DFT results

According to r2SCAN+rVV10, a surface O atom (bonded to Si, and to Hf of the adsorbate; 0.4 Å below the adsorbate-free surface's top heavy atom) beside the adsorbed product of the step Hf-O-H* + ZnEt2 → Hf-O-ZnEt* + C2H6 (earlier: HfCl4 binds at O-H and loses Cl as HCl, then H2O replaces the grafted group's Cl with OH, releasing HCl (three times)) on α-cristobalite SiO2(101) with 4.9 single silanols per nm² (coverage 0.61 per nm²) (remark: the product may have lower forms) has a bond length O-Si of 1.61 Å and a bond length O-Hf (to the adsorbate) of 1.94 Å.